DFT results

Q: What does r2SCAN+rVV10 give for rhodium tetrafluoride in Cmmm, orthorhombic?
A: The principal EFG component V_zz at the Rh site is 22.7 ×10²¹ V/m² and the electric field gradient asymmetry η at the rhodium nucleus is 0.07.

Q: What does r2SCAN+rVV10 give for Cs2 I6 La1 Li1 in P-3m1, trigonal?
A: The principal EFG component V_zz at the Cs site is 1.43 ×10²¹ V/m², the electric field gradient asymmetry η at the cesium nucleus is 0.00, the magnitude of C_Q(Cs) is 0.119 MHz, the max. NQR freq. (Cs) is 0.025 MHz, the principal EFG component V_zz at the Li site is 0.031 ×10²¹ V/m² and the electric field gradient asymmetry η at the lithium nucleus is 0.00.

Q: What does r2SCAN+rVV10 give for La4AsP2Te in P2/m?
A: The principal EFG component V_zz at the As site is 1.08 ×10²¹ V/m², the electric field gradient asymmetry η at the arsenic nucleus is 0.26, the magnitude of C_Q(As) is 8.11 MHz, the max. NQR freq. (As) is 4.10 MHz, the principal EFG component V_zz at the Te site is -1.45 ×10²¹ V/m² and the electric field gradient asymmetry η at the tellurium nucleus is 0.03.

Q: What does r2SCAN+U give for Sr2ScUO6 in P21/c?
A: The principal EFG component V_zz at the Sr site is -4.80 ×10²¹ V/m², the electric field gradient asymmetry η at the strontium nucleus is 0.28, the magnitude of C_Q(Sr) is 35.4 MHz, the max. NQR freq. (Sr) is 5.86 MHz, the principal EFG component V_zz at the Sc site is 0.50 ×10²¹ V/m² and the electric field gradient asymmetry η at the scandium nucleus is 0.36.